Calculated properties

Within N12-SX, Ag2GaBO4 (I-4, tetragonal) (ε_biax = -0.75% in the (001) plane) is found to have a calculated bandgap of 2.03 eV.